Simulation summary

Formula	Symmetry	Theory	Density-of-states mass of the holes by G0W0 [mₑ]
BaTeS3	Pnma	G₀W₀@r2SCAN, with spin-orbit coupling where it matters, at 300 K	2.72
Cd3Te2Se	Cc	G₀W₀@r2SCAN, with spin-orbit coupling where it matters, at 300 K	0.62
FeSi-type RuGe	-	G₀W₀@r2SCAN, with spin-orbit coupling where it matters, at 300 K	4.25
LiScO2	I41/amd	G₀W₀@r2SCAN, with spin-orbit coupling where it matters, at 300 K	5.24